{"formula": "C4H6", "sg": "C2/m", "xc": "HSE06+D3(BJ)", "calculated VBM–CBM gap [eV]": 6.1}
{"formula": "PdMn5", "sg": "P-3m1", "case": "same cell size and shape as Co5Pd", "xc": "HISS", "calculated VBM–CBM gap [eV]": 0.0}
{"formula": "rocksalt indium phosphide", "case": "uniaxial [110] strain of +0.8%", "measured": "unstrained InP (phase not stated): band gap = 1.34 eV (direct, optical)", "xc": "WC", "calculated VBM–CBM gap [eV]": 0.0}
{"formula": "Mg4HgSe2Te3", "sg": "R3m", "case": "uniaxial [11-20] strain of +0.8%", "xc": "AM05", "calculated VBM–CBM gap [eV]": 1.0}